Calculated properties

* beta-bismuth tetratitanate, +1% isotropic strain within the (001) plane: GGA-PBEsol (remark: without LO-TO splitting) maximum zone-center phonon frequency (no LO-TO splitting) 877 1/cm
* fluorite-type magnesium hydride: GGA-PBEsol (remark: without LO-TO splitting) maximum zone-center phonon frequency (no LO-TO splitting) 1128 1/cm
* AuAgCl6 (space group P312), +3.38% shear strain between [0001] and [1-100]: MACE-MPA-0 (machine-learned potential) (remark: without LO-TO splitting) maximum zone-center phonon frequency (no LO-TO splitting) 276 1/cm
* Co3PdMn4 (space group Im-3m): GGA-PBEsol (remark: without LO-TO splitting) maximum zone-center phonon frequency (no LO-TO splitting) 324 1/cm
* Mo2Ni (space group I4/mcm), same cell size and shape as Ta2Ni: HSE (remark: without LO-TO splitting) maximum zone-center phonon frequency (no LO-TO splitting) 291 1/cm
* Pt8NiPd (space group P4/m): EAM (force field) (remark: without LO-TO splitting) maximum zone-center phonon frequency (no LO-TO splitting) 192 1/cm
* KTlSr2Br6 (space group R3): PET-MAD-S 1.6 (machine-learned potential) (remark: without LO-TO splitting) maximum zone-center phonon frequency (no LO-TO splitting) 150 1/cm
* ZrNiSi2 (space group P4/nmm): r²SCAN (remark: without LO-TO splitting) maximum zone-center phonon frequency (no LO-TO splitting) 387 1/cm